First-principles data

crystal; space group; case; method; computed band gap [eV]
BiGaO3; Pcca; -1.2% uniaxial strain along [001]; HSE06; 3.12
AuAs; I4/mmm; -; WC; 0.00